Computed values

La2Ge2Bi (P4/mbm, No. 127) was studied in r2SCAN+rVV10, where its permittivity at 633 nm (ε1) equals 1.8 and its permittivity at 633 nm (ε2) equals 25.
the Mo-Rh-Pt compound MoRhPt2 (I-4m2, No. 119) was studied in DFT-r2SCAN, where its electrons per atom (filled shells, Mo 4d) equals 5.1, its band centre from the Fermi level (filled shells, Mo 4d) equals -3.24 eV, its electrons per atom (filled shells, Rh 4d) equals 8.2, its band centre from the Fermi level (filled shells, Rh 4d) equals -2.96 eV, its electrons per atom (filled shells, Pt 5d) equals 8.8 and its band centre from the Fermi level (filled shells, Pt 5d) equals -4.00 eV.
CsAg2Sc3Se6 (C2/m) was studied in r2SCAN+rVV10, where its distance to the next valence band equals 0.01 eV.
Within DFT-r2SCAN, the Y-Pt-Al compound YPtAl3 (P2_1/m, No. 11) is found to have a calculated band gap of 0.00 eV.
Within DFT-r2SCAN, thallium lutetium beryllium fluoride (TlLuBeF6) (P2_1/m, No. 11) is found to have an electron mass (along b) of 0.68 m_e, an electron mass (at 8° from the normal to the ab plane) of 1.0 m_e and an electron mass (at 8° from a) of 1.5 m_e.
Within r2SCAN+rVV10, palladium ruthenium chloride (PdRuCl6) (C2/m, No. 12) is found to have a distance to the next valence band of its spin of 0.08 eV.
Within r2SCAN+rVV10, strontium lanthanum arsenide (SrLa5As6) (C2/m, No. 12) is found to have an absorption of a small sphere in water (400 to 700 nm) of 12 μm²/μm³ and an absorption of a small sphere in water (700 to 1350 nm) of 8.0 μm²/μm³.
the Sr-Bi compound SrBi (C2/m, No. 12) was studied in r2SCAN+rVV10, where its mean Bader basin volume (Sr) equals 22.0 Å³ and its mean Bader basin volume (Bi) equals 51.1 Å³.